At the r2SCAN+rVV10 level, the (001) face of monoclinic cuprous telluride (#12) (Te-terminated, with Cu beneath) shows a work function Φ of 4.41 eV.
At the r²SCAN level, the (100) face of monoclinic Cu₃AsSe₂S₂ (#5) (terminated by a half-occupied layer of Cu, with SeS beneath) shows a work function Φ of 4.90 eV.
At the r²SCAN level, the (101) face of tetragonal HfZrMnRh (#99) (Hf-terminated, with Rh beneath) shows a work function Φ of 3.65 eV.
At the r²SCAN level, the (111) surface of BaPtGe (P213) (ending in Ba over Ge) shows a work function Φ of 3.10 eV.
According to r²SCAN, the (100) face of orthorhombic Mo₂IrB₂ (#58) (Mo-terminated, with IrB₂ beneath) has a work function Φ of 4.59 eV.
According to r²SCAN, the (001) face of tetragonal VMnAs (#129) (Mn-terminated, with As beneath) has a work function Φ of 3.35 eV.
At the r²SCAN level, the (101̄1) face of trigonal BaScPd₂Ga₂ (#164) (Pd-terminated, with BaGa₂ beneath) shows a work function Φ of 3.27 eV.
At the r²SCAN level, the (001) surface of ZrCuSn2 (P4/nmm) (ending in Zr over Sn) shows a work function Φ of 3.65 eV.
According to r2SCAN+rVV10, the (100) face of monoclinic HgIn₄Te₂Se (#10) (terminated by 2 In, with 2 Te beneath) has a work function Φ of 4.26 eV.
According to r²SCAN, the (0001) face of Laves phase U₂Fe₃Ge (U-terminated, with Ge beneath) has a work function Φ of 3.06 eV.
According to r2SCAN+rVV10, the (001) surface of GeAsTe2 (Pmmm) (ending in GeTe over AsTe) has a work function Φ of 4.48 eV.
According to r²SCAN, the (010) face of CrB-type tantalum monoboride (B-terminated, with Ta beneath) has a work function Φ of 4.82 eV. When TaB (Cmcm) is measured, the work function is 2.9 eV.
According to r²SCAN, the (0001) face of hexagonal CaLa₅In₃ (#189) (terminated by 2 La, with La₃In₃ beneath) has a work function Φ of 2.34 eV.
According to r²SCAN, the (101̄1) face of rhombohedral Ba₄Mn₃ScO₁₂ (#166) (Sc-terminated, with Ba beneath) has a work function Φ of 2.18 eV.
At the r²SCAN level, the (123) face of orthorhombic Fe₅Al₆ (#71) (Fe₂Al₃-terminated, with Fe beneath) shows a work function Φ of 4.60 eV.
At the r²SCAN level, the (110) face of orthorhombic Mn₅Ga₂B₂ (#64) (Mn-terminated, with Mn and B beneath) shows a work function Φ of 3.96 eV.
At the r²SCAN level, the (110) surface of ZrHg3 (Pm-3m) (ending in half a plane of Hg over ZrHg) shows a work function Φ of 4.17 eV.
According to r²SCAN, the (111) face of cubic TiW₃N₄ (#221) (terminated by 3 N (out of 4 N), with TiW₃ beneath) has a work function Φ of 4.42 eV.
At the r²SCAN level, the (01-12) surface of Ta6C3N (R3) (ending in 2 Ta over 2 C) shows a work function Φ of 3.67 eV.
At the r²SCAN level, the (011) face of orthorhombic Sc₃AsSe₂ (#71) (Sc-terminated, with As beneath) shows a work function Φ of 3.04 eV.
At the r²SCAN level, the (100) face of fcc nickel (Ni-terminated, with Ni beneath) shows a work function Φ of 4.97 eV. Measurements on it find a work function of 4.9 eV ((100) face).
According to r²SCAN, the (110) surface of Co7Ga (Fm-3m) (ending in Co3Ga over 4 Co) has a work function Φ of 4.46 eV.
According to r2SCAN+rVV10, the (100) face of monoclinic CaIn₃Bi₄ (#12) (terminated by a half-occupied layer of Bi, with CaIn₃ beneath) has a work function Φ of 4.26 eV.
According to r²SCAN, the (010) face of orthorhombic EuCuIn₄ (#63) (terminated by a half-occupied layer of In, with In beneath) has a work function Φ of 4.06 eV.
At the r²SCAN level, the (001) face of orthorhombic CaV₄O₁₀ (#25) (terminated by 2 O, with 2 V beneath) shows a work function Φ of 6.59 eV.
At the r²SCAN level, the (101̄1) face of hexagonal HoCo₃Cu₂ (#191) (HoCo₂-terminated, with Cu beneath) shows a work function Φ of 3.84 eV.
At the r²SCAN level, the (010) face of orthorhombic MnCoAl₁₂ (#38) (terminated by 4 Al, with MnCoAl₄ beneath) shows a work function Φ of 4.06 eV.
At the r²SCAN level, the (111) face of cubic Rh₂CuGa (#225) (terminated by a half-occupied layer of Ga, with Rh beneath) shows a work function Φ of 4.73 eV.
At the r²SCAN level, the (100) face of monoclinic Ti₂V₂C₃ (#12) (Ti-terminated, with V beneath) shows a work function Φ of 4.61 eV.
According to r²SCAN, the (110) face of orthorhombic Rh₈Zn₅B₄ (#65) (Zn-terminated, with B beneath) has a work function Φ of 4.29 eV.
At the r2SCAN+rVV10 level, the (150) face of orthorhombic Sr₃Bi₂O (#63) (O-terminated, with Bi beneath) shows a work function Φ of 3.38 eV.
According to r²SCAN, the (001) face of monoclinic IrSiTe (#14) (Te-terminated, with Si beneath) has a work function Φ of 4.67 eV.